DFT results

Within r²SCAN+rVV10, the reaction O-InEt2* + O3 → O-InEt(OOOEt)* (oxidant's insertion; following O-H* + InEt3 → O-InEt2* + C2H6; the grafted In is bonded to one O and one OH of the surface) on hydroxylated α-cristobalite SiO<sub>2</sub>(101) with 4.9 single silanols per nm² (lateral cell area of 1.63 nm²) is found to have a zero-point energy correction to the reaction energy from the separated reactants to the product of 0.14 eV.
Within r²SCAN+rVV10//rev-vdW-DF2, Rh(cyclo[CCH2CH2CHCHCH2CH2CH]) adsorbed on Rh(211) precovered with 15.0 O per nm² (1.07 nm² cell) (remark: the same calculation in rev-vdW-DF2 missed its lab check on clean surfaces; the surface itself rearranges; the search may have missed a lower arrangement of the layer; the slab's lower magnetic state isn't used) is found to have a formation energy referenced to solid Rh and gas-phase CH<sub>4</sub> and H<sub>2</sub> of 8.28 eV.
Li at the Zn position in ordered ZnSe<sub>0.25</sub>S<sub>0.75</sub> (P-43m) (chemically ordered alloy) was studied in DD-RSH-CAM (remark: a lower state may be missing; a further charge may be stable; this method missed its lab check), where its most positive stable charge state equals 1 e and its lowest stable charge state equals -1 e.
Within ωB97M-V/SMD//B3LYP-D4, acid hydrolysis of the Si–O bond in the SiO<sub>2</sub> cluster model Si(OSiH<sub>3</sub>)F<sub>2</sub>-OSiH<sub>3</sub> by aqueous H<sub>3</sub>O⁺ (associative attack at 1 molar etchant, with 2 more water molecules included explicitly) (remark: this method missed its lab check; a lower path may exist; probably too high, as the hydronium must stay beside the bond) is found to have a gas-phase electronic contribution to ΔG‡ at 25 °C of 23.4 kJ mol⁻¹, a contribution of implicit solvation to the free energy of activation at 25 °C of 2.9 kJ mol⁻¹, a zero-point vibrational energy (ZPVE) contribution to the Gibbs energy of activation at 25 °C of 4.2 kJ mol⁻¹, a ΔH<sub>therm</sub> contribution to ΔG‡(25 °C) of -1.0 kJ mol⁻¹ and an entropic contribution (−TΔS‡) to the Gibbs free energy of activation at 25 °C of 54.2 kJ mol⁻¹.
Within ωB97M-V/SMD//B3LYP-D4 with no outer waters, the aqueous conversion of [As(C3H2O4)(OH)2]⁻ (seesaw, singlet, ligand bound by 2 carboxyl O) to [As(C3H2O4)(OH)2]⁻ (trigonal pyramidal, singlet, ligand bound by 1 carboxyl O) (ligand, in any protonation state: malonate) (remark: not checked against measurements) is found to have a change in standard Gibbs free energy at 25 °C of 8.8 kJ mol⁻¹.
An O atom (of a hydroxyl; neighbours Zn at 2.04 Å (which has 5 O), In at 2.23 Å (5 O), In at 2.36 Å (6 O); H at 0.992 Å; 0.99 Å from the defect) at interstitial H (charge +1; as a hydroxyl; nearest metals Zn at 2.4 Å, In at 2.6 Å, Zn at 2.7 Å, In at 2.7 Å and In at 2.8 Å) in amorphous In-Zn-O with In:Zn = 5:1 was studied in r2SCAN (remark: such values missed their lab check; a learned potential made the glass), where its ¹⁷O quadrupole coupling C_Q (eQV_zz/h) equals -4.40 MHz and its quadrupolar asymmetry equals 0.67.
The reaction Sn(CH3COO)3* + F* + CH3COOH(g) → Sn(CH3COO)4* + HF(g) at a top Sn atom (originally bonded to 6 F) on (001) facet of SnF<sub>4</sub> (A = 1.65 nm² per surface cell) was studied in HSE06-D3(BJ)//r²SCAN+rVV10 (remark: not checked against measurements), where its ligand-uptake reaction energy equals -0.20 eV.
Within LAK on r²SCAN geometries, a Ga atom (neighbours O at 1.89, 1.89 and 1.94 Å; nearest metal In at 2.99 Å; 1.88 Å from the defect) with the most spin in its sphere at an O vacancy holding one H (charge 0; as H on metal; the missing O was bonded to 2 In and 1 Ga; nearest metals Ga at 1.9 Å, In at 2.3 Å, Zn at 2.7 Å, In at 2.7 Å and In at 3.6 Å) in InGaZnO<sub>4</sub> (amorphous, quench rate = 270 K/ps) (remark: not checked against measurements; a learned potential made the glass; it may ionize in a larger cell; the isotropic part lacks core polarization; this form is never the stable one in HSE06) is found to have an isotropic average Tr(A)/3 of the ⁶⁹Ga hyperfine tensor of 4352 MHz, a ⁶⁹Ga hyperfine tensor principal component with the smallest absolute value of 4268 MHz, a ⁶⁹Ga hyperfine tensor eigenvalue of second-largest magnitude of 4270 MHz and a ⁶⁹Ga hyperfine coupling A<sub>zz</sub> (largest-magnitude principal value) of 4518 MHz.
Within r²SCAN+rVV10, an α-In2Se3-type monolayer of Ga2S2Se (S-Ga-S-Ga-Se from the bottom) (the polar form is the one with its fourfold metal below, in the reversed form with its fourfold metal above, on the polar form's lattice) (remark: not checked against measurements) is found to have an E − E<sub>polar</sub> of 29.50 meV per 5-atom cell and an electrostatic potential difference (top vacuum minus bottom vacuum) of 1.712 V.
Within DD-r²SCAN, Fe at the Ti position in anatase titanium dioxide (spin magnetic moments of 3 and 4 μB in charge states +1 and 0, respectively) (remark: the same atoms are lower as another defect; the host itself traps this carrier about as well) is found to have a (+/0) level relative to the valence band maximum of 1.05 eV and a (+/0) level's depth below the conduction band minimum of 2.92 eV.
Within HSE06, a C–H defect pair (C<sub>O</sub>–H<sub>i</sub>) in bixbyite indium oxide (total magnetic moment 0 μB for q = +3 and 1 μB for q = +2, metastable configuration at q = +3) (remark: it has rearranged away from the named sites; one charge is never the lowest (negative U)) is found to have a generalised configuration coordinate offset ΔQ between the +3 and +2 charge states of 4.10 amu^½ Å and a maximum atomic displacement between charge states +3 and +2 of 0.39 Å.
Within harmonic transition-state theory on r²SCAN+rVV10//rev-vdW-DF2, H elimination from cyclo[CH<sub>2</sub>CH<sub>2</sub>CH<sub>2</sub>CHCH<sub>2</sub>CH<sub>2</sub>CHCH]* on Ir(100) to give cod* + H* (cod: 1,5-cyclooctadiene) (remark: the same calculation in rev-vdW-DF2 missed its lab check on barriers) is found to have a log10 k<sub>f</sub>(200 °C) in s⁻¹ of 9.7, a log10 k<sub>f</sub>(300 °C) in s⁻¹ of 10.3, a log10 k<sub>f</sub>(400 °C) in s⁻¹ of 10.8 and a log10 of the reverse rate coefficient in s⁻¹ per surface site at 300 °C, for unit coverages of the reacting species of 3.3.